RPBE on rescaled r2SCAN geometries gives F trapped at a vacancy of Ru in tetragonal RuO2 (space group P42/mnm) (V_Ru-trapped F, 2 Ru/2 O coordination, host O relaxed away from lattice sites, V_Ru formation counted, F delivered by HF with H2 evolved, pure Ru reference) (remark: not checked against measurements; run without spin, though r2SCAN would give the crystal moments) a solution energy without ZPE correction of 5.32 eV and a ΔE_sol (with r2SCAN ZPE correction) of 5.28 eV. PBEsol gives BAs (space group F-43m) (under a constant hydrostatic pressure of 4 GPa, in tension along [100], other stresses relaxed, stress and strain counted from the hydrostatic state) a tensile stress (true) at 15% extension of 37.4 GPa, a tensile stress (true) at 17.5% extension of 42.4 GPa, a tensile stress (true) at 20% extension of 46.9 GPa, a tensile stress (true) at 22.5% extension of 50.7 GPa, a tensile stress (true) at 25% extension of 53.1 GPa and a tensile stress (true) at 27.5% extension of 54.8 GPa. r²SCAN gives an In atom (bonded to 4 O; to 5 O without the defect; 2.74 Å from the defect) at interstitial H (charge -1; as a hydroxyl; nearest metals Zn at 2.2 Å, Zn at 2.4 Å, In at 2.5 Å, Zn at 2.7 Å and In at 2.7 Å) in amorphous 5:1:6 indium-gallium-zinc oxide (remark: not checked against measurements; a learned potential made the glass; it may ionize in a larger cell; metals trap two of the electrons, and in HSE06 such forms are almost never as stable as charge +1; without the cell's charged background, about 0.2 eV higher per unit of positive charge; with the core hole its sign may differ) an initial-state chemical shift of the In 1s binding energy from its mean in the defect-free film of 0.43 eV and an In 1s BE shift (initial state only, same atom, defective minus pristine) of 0.26 eV. PBEsol ΔSCF on r2SCAN+rVV10 geometries predicts that a Si atom (bonded to H and 3 N, and to N of the surface) of intact adsorbed SiH(NMe2)3 on beta-Si3N4 (0001) (clean surface) (at a coverage of 0.67/nm²) (remark: its lab check passed, but had no case like this; the surface is metastable, as it has a lower form; at best metastable, as a reacted form is lower) has a binding energy E_b of the silicon 2p3/2 level with respect to the vacuum level of the surface without adsorbates (calibrated to one measured line) of 107.93 eV and a Si 2p3/2 CLS relative to the substrate component of 1.21 eV.